Calculations on Cd-doped InSb (F-43m, 4.5×10²⁰ cm⁻³, 3.12% of In sites substituted) (periodic array of neutral dopants, at the undoped r2SCAN+rVV10 lattice, no spin-orbit coupling) with DFT (r2SCAN) (remark: not checked against measurements) yield a valence-band shift ΔE$_v$ relative to the undoped crystal, aligned at the host cores of 0.058 eV, a spectral weight retained by the valence band edge of 99 %, a cadmium character of the valence band edge of 1.2 %, a conduction-band shift ΔE$_c$ relative to the undoped crystal, aligned at the host cores of 0.064 eV, a CBM spectral weight of 98 % and a fraction of the conduction band edge state on cadmium of 0.9 %. Calculations on Zn$_2$SnO$_4$ (P$_{4122}$) with Sb at 6.25% of the Sn positions and a dopant density of 7.7×10^20 cm^-3 (periodic array of neutral dopants, at the undoped r2SCAN lattice, no spin-orbit coupling) with LAK on r2SCAN geometries (remark: not checked against measurements) yield a valence-band shift ΔE$_v$ relative to the undoped crystal, aligned at the host cores of -0.030 eV, a spectral weight retained by the valence band edge of 98 %, an antimony character of the valence band edge of 0.0 %, a conduction-band shift ΔE$_c$ relative to the undoped crystal, aligned at the host cores of -0.087 eV, a CBM spectral weight of 99 % and a fraction of the conduction band edge state on antimony of 3.4 %.